According to DFT-PBEsol, SnSi5C2 (P-42m) (remark: doubtful: the cell and its end members may not have kept one structure) has a formation energy referenced to the P$\bar{4}$3m phases of Sn$_3$Si$_5$ and Si$_5$C$_3$ of 208.2 meV/atom. According to DFT-PBEsol, Sn2Si5C (P-42m) (remark: doubtful: the cell and its end members may not have kept one structure) has a formation energy referenced to the P$\bar{4}$3m phases of Sn$_3$Si$_5$ and Si$_5$C$_3$ of 222.0 meV/atom.